First-principles data

Formula & Space group & Method & Result \\
\hline
orthorhombic Ba₆Ti₅S₁₅F & C222₁ & r2SCAN & average electron effective mass 3.50 m0 \\
hexagonal Cr₂AlB₆ & P6/mmm & r2SCAN & J_s 0.57 T; spin polarization at the Fermi level 24 % \\
orthorhombic Pd₄BiSe & Imma & r2SCAN & bare Drude plasma energy 3.68 eV; minimum unscreened ħω_p over polarizations 2.91 eV; position of the lowest plasmon resonance 15.31 eV; plasmonic figure of merit −ε′/ε″ at 633 nm 0.19; solar absorptivity of the opaque material 41 %; visible transmittance T_vis at a film thickness of 10 nm 27 % \\
triclinic C₁₃H₁₄ClN₃O₃Pt & P-1 & r²SCAN+rVV10 & cohesive energy per atom with spin-orbit coupling (SOC) 4.87 eV atom⁻¹ \\
monoclinic Ni₄O(PO₄)₂ & P2₁/c & r²SCAN+U & m_h* (4° from c) 3.9 m0; hole effective mass along the b axis 9.7 m0; hole effective mass at 4° from the normal to the bc plane 16 m0 \\
tetragonal Ca₄GeP & P4/mmm & r2SCAN & bulk modulus B_0 43 GPa \\
Ag3Cr(NH3)6(CN)6·2H2O & P-1 & r²SCAN+rVV10 & elastic constant C11 25.6 GPa; elastic constant C12 18.7 GPa; elastic constant C13 16.7 GPa; elastic constant C22 32.4 GPa; elastic constant C23 17.4 GPa; elastic constant C33 31.6 GPa \\
tetragonal Ir₂AlB₂ & I4/mmm & r2SCAN & λ_dip (reflectance) 580 nm; reflectance at the dip 30 % \\
tetragonal BaLaZnRuO₆ & I-4 & r2SCAN & average spin moment per Ru atom including induced moments 3 Bohr magnetons \\
monoclinic Ru₂Al₉ & P2₁/c & r2SCAN & absorption cross section per unit volume of a small sphere in water from 400 to 700 nm 11 μm²/μm³; absorption cross section per unit volume of a small sphere in water from 700 to 1350 nm 5.3 μm²/μm³ \\
monoclinic K₂ZrSnTe₄ & P2/m & r²SCAN+rVV10 & imaginary part of the interband dielectric function at 0.5 eV 0.24; imaginary part of the interband dielectric function at 0.75 eV 1.2; imaginary part of the interband dielectric function at 1 eV 8.4; imaginary part of the interband dielectric function at 1.25 eV 15; imaginary part of the interband dielectric function at 1.5 eV 13; imaginary part of the interband dielectric function at 2 eV 4.1 \\
tetragonal ordered Mg₀.₅Zn₀.₅Zr & P4mm & r2SCAN & J_s 0.034 T; spin polarization at the Fermi level 12 % \\
monoclinic ZnMnCl₄ & P2/m & r²SCAN+U+rVV10 & E_hull 13 meV atom⁻¹; mass density 3.31 g cm⁻³ \\
monoclinic LiPaBr₅ & C2/c & r²SCAN+rVV10 shifted to the HSE06 gap & 589 nm refractive index along an indicatrix axis inclined at 53° to a 1.76; refractive index along the b axis at 589 nm 1.80; n at 589 nm along the indicatrix axis 25° from the crystallographic c axis 1.80 \\
CsFeIO6 & P312 & r2SCAN & electric field gradient (EFG) V_zz at cesium nuclei -16.3 ×10²¹ V/m²; Cs-site field-gradient asymmetry parameter 0.01; abs(C_Q) for Cs 1.35 MHz; highest Cs NQR frequency 0.289 MHz; electric field gradient (EFG) V_zz at iron nuclei -14.1 ×10²¹ V/m²; Fe-site field-gradient asymmetry parameter 0.05 \\
monoclinic CsTlGeO₄ & P2₁/m & r2SCAN & average volume per atom 18.3 A^3/atom \\